{"compound": "CH₃CH₂O adsorbed on the Ir(111) surface precovered with 7.8 × 10^14 CO/cm²", "system": "1.03 nm² surface supercell", "method": "r2SCAN+rVV10//rev-vdW-DF2", "remark": "the same calculation in rev-vdW-DF2 missed its lab check on clean surfaces", "formation energy (against CH4(g), H2O(g) and H2(g)) [eV]": 1.69, "change in adsorption energy from the clean surface (positive if weaker) [eV]": 0.21}
{"compound": "atomic O adsorbed on Al/Cu-terminated θ-CuAl2(101)", "method": "rev-vdW-DF2", "remark": "this method missed its lab check", "formation energy (against H2O(g) and H2(g)) [eV]": -1.66}
{"compound": "atomic H adsorbed on Co/Si-terminated CoSi(100) precovered with 2.6 acac per nm²", "system": "1.56 nm² cell, acac: acetylacetonate", "method": "optB88-vdW//rev-vdW-DF2", "remark": "the same calculation in rev-vdW-DF2 missed its lab check on clean surfaces", "formation energy (against H2(g)) [eV]": -0.10}
{"compound": "NH₂ adsorbate on Mo(321) precovered with acetylacetonate (acac) at an areal density of 1.8 nm⁻²", "system": "1.67 nm² cell, acac: acetylacetonate", "method": "rev-vdW-DF2", "remark": "this method missed its lab check on clean surfaces; the layer has a lower arrangement that the search missed", "formation energy (against NH3(g) and H2(g)) [eV]": -1.66}